## R-3m PtCoO2(01-12) on P4/nmm BaHfN2(001)
r2SCAN+rVV10 results
minimum distance across the interface d$_{min}$: 2.74 Å
interface dipole: 2.93 eV

## InGaP$_2$ (112) (P$\bar{4}$m2) [zincblende (110)] on a SiGe (110) (F$\bar{4}$3m) substrate, coincidence cell 2
r2SCAN+rVV10 results
work of separation W$_{sep}$: 2.46 J/m²
closest atomic contact across the interface: 2.27 Å
interface dipole: -0.32 eV

## TiSi$_2$ (001) (Fddd) on an AlF$_3$ (0001) (R$\bar{3}$c) substrate
r2SCAN+rVV10 results
minimum distance across the interface d$_{min}$: 2.04 Å
interface dipole: -2.81 eV

## crystalline Ti$_3$ZrN$_4$ in contact with a-HfO$_2$, interfacial oxygen 7 nm⁻²
r2SCAN meta-GGA results
remark: a learned potential made the glass
vacuum work function of the separated metal slab: 5.793 eV

## AlAs$_{1-x}$Sb$_x$ (x = 0.8125)/In$_x$Ga$_{1-x}$As (x = 0.9375) (substrate: InAs(001))
HSE06 + spin-orbit coupling results
band offset CBM(second layer) − CBM(first layer): -1.296 eV
band offset VBM(first layer) − VBM(second layer): 0.100 eV
calculated band gap of the first layer: 1.472 eV
calculated band gap of the second layer: 0.277 eV

## W(110) on Pb-ended PbTiO3(100) (tetragonal perovskite structure)
r2SCAN+rVV10 results
remark: this method failed its lab check
ideal work of separation: 1.29 J/m²
W$_{ad}$ (capped at 2γ_metal): 1.29 J/m²
wetting angle θ: 132 degrees

## Ba$_2$ZnAs$_2$ (010) (Ibam) contacted by NiB (010) (Cmcm)
r2SCAN+rVV10 with HSE06 band edges results
remark: this method failed a lab check: a barrier's change between two metals on one substrate
n-SBH: 0.57 eV
p-SBH: 0.55 eV

## Pt (100) (Fm$\bar{3}$m) on a Sc$_5$Si$_3$ (10$\bar{1}$0) (P6$_3$/mcm) substrate
r2SCAN+rVV10 results
ideal work of separation: 5.31 J/m²
minimum distance across the interface d$_{min}$: 2.35 Å
contact potential: 2.69 eV